Computed values

Task: estimate the r2SCAN+rVV10 result for the (001) surface of Pb2ZrTiO6 (space group P4mm).
Answer: E_surf 0.97 J/m2

Q: What does r2SCAN give for the (100) surface of TaMo4Si3 (space group I4/mcm)?
A: The E_surf is 2.47 J/m2.

Q: What does PBEsol give for the (041) surface of Ru5Si3 (space group Pbam)?
A: The E_surf is 2.36 J/m2.

Q: What does r2SCAN+rVV10 give for the (10-1) surface of Bi4As3Se (space group Pm)?
A: The E_surf is 0.41 J/m2.

Q: What does r2SCAN give for a (001) slab of Ga2SrB2O7 (space group #63)?
A: The E_surf is 1.05 J/m2.

Q: What does RPBE give for a (10-10) slab of Sn6Mn6Zr (space group #191)?
A: The E_surf is 1.04 J/m2.

Q: What does r2SCAN+rVV10 give for a (100) slab of PtPd2Ti2 (space group #63)?
A: The E_surf is 2.42 J/m2.

Q: What does r2SCAN+rVV10 give for a (110) slab of InZn2CuSe4 (space group #82)?
A: The E_surf is 0.66 J/m2.

Task: estimate the r2SCAN result for the (10-10) surface of TlY3N2 (space group P63/mmc).
Answer: E_surf 1.07 J/m2

Q: What does r2SCAN+rVV10 give for a (-121) slab of In32Hg7AgSe24 (space group #1)?
A: The E_surf is 0.38 J/m2.

Task: estimate the r2SCAN result for a (0001) slab of SnZnCa (space group #186).
Answer: E_surf 0.85 J/m2

Q: What does PBEsol give for the (301) surface of PbSe2 (space group I4/mcm)?
A: The E_surf is 0.34 J/m2.

Q: What does r2SCAN give for the (010) surface of ScMg2Pt (space group Cmcm)?
A: The E_surf is 0.95 J/m2.

Task: estimate the r2SCAN+rVV10 result for a (101) slab of Ag2SiTe2Se (space group #36).
Answer: E_surf 0.35 J/m2

Task: estimate the r2SCAN result for the (013) surface of Y6Ir5 (space group Immm).
Answer: E_surf 1.38 J/m2

Task: estimate the r2SCAN result for a (010) slab of Cs10AsPS8Cl4 (space group #44).
Answer: E_surf 0.18 J/m2

Task: estimate the r2SCAN result for the (01-12) surface of CdIn2SnO6 (space group R3).
Answer: E_surf 1.28 J/m2

Task: estimate the r2SCAN+rVV10 result for the (010) surface of Bi2TeS5 (space group Cmcm) (remark: perhaps lowered by a distortion).
Answer: E_surf 0.19 J/m2

Q: What does r2SCAN give for a (-111) slab of Zn15Mg8SrS24 (space group #1)?
A: The E_surf is 0.48 J/m2.

Q: What does r2SCAN give for the (012) surface of MnCo3B4 (space group Pm) (no spin)?
A: The E_surf is 2.43 J/m2.

Task: estimate the r2SCAN result for a (211) slab of ZnNi8 (space group #139).
Answer: E_surf 2.27 J/m2

Q: What does r2SCAN+rVV10 give for a (110) slab of SnBeSb2 (space group #122)?
A: The E_surf is 0.81 J/m2.

Q: What does r2SCAN+rVV10 give for a (101) slab of Sn15HfH64 (space group #1)?
A: The E_surf is 0.08 J/m2.

Q: What does r2SCAN+U give for a (012) slab of VZr9O20 (space group #1)?
A: The E_surf is 1.04 J/m2.

Task: estimate the r2SCAN+rVV10 result for a (311) slab of zinc-blende Ge0.5Si0.5 (space group #216) (remark: may be polar).
Answer: E_surf 1.66 J/m2

Task: estimate the r2SCAN result for a (11-20) slab of ZnNi2Ge2 (space group #164) (without spin polarization).
Answer: E_surf 0.98 J/m2

Q: What does r2SCAN give for a (11-21) slab of Bi2NiHo6 (space group #189)?
A: The E_surf is 1.02 J/m2.

Q: What does r2SCAN+rVV10 give for a (011) slab of RhBi7Br8 (space group #14)?
A: The E_surf is 0.18 J/m2.

Task: estimate the r2SCAN result for the (001) surface of Sc2Mg5In (space group Amm2).
Answer: E_surf 0.88 J/m2

Task: estimate the r2SCAN result for a (001) slab of Pd7Te3 (space group #12) (remark: perhaps lowered by a distortion).
Answer: E_surf 0.44 J/m2

Task: estimate the r2SCAN+rVV10 result for the (010) surface of Na2SnO2 (space group P-1).
Answer: E_surf 0.48 J/m2

Q: What does PBEsol give for a (10-1) slab of Hf6C5N (space group #12)?
A: The E_surf is 1.86 J/m2.